crystal, case, theory, remark, ¹⁷O QCC (C_Q) [MHz]
amorphous InGaZnO4 of low density (5.24 g/cm³), "O atom (bonded to 2 Ga and 1 Zn at 1.86 to 2.00 Å), defect-free, quenched sample 2", LAK on r2SCAN geometries, such values missed their lab check; a learned potential made the glass, -2.13